[HISS] Ga_i near the a-Al2O3/a-InGaZn4O7 interface, 4.7 Å into the amorphous Al2O3 from interface 1, bonded to 5 O at charge +3, bonded to 1 Al + 2 O at charge +1 (remark: one site in one model; one charge is only metastable; not converged with the cell's size; the same calculation in HSE06 missed its lab check): thermodynamic charge-state transition energy (+3/+2) measured from the valence band top of amorphous InGaZn4O7 = 4.39 eV, thermodynamic charge-state transition energy (+3/+1) measured from the valence band top of amorphous InGaZn4O7 = 3.57 eV
[HISS] O vacancy with added NH near the interface of amorphous HfO2 on amorphous InGaZn4O7, d_int = 0.6 Å (in a-InGaZn4O7, from interface #1) (remark: one site in one model; a metastable level in HSE06; the glass itself may hold the carrier; the passivant doesn't stay bonded at the defect; includes a wider rearrangement of the stack; an unsure charge correction; the same calculation in HSE06 missed its lab check): thermodynamic charge-state transition energy (+5/+4) measured from the valence band top of amorphous InGaZn4O7 = 2.51 eV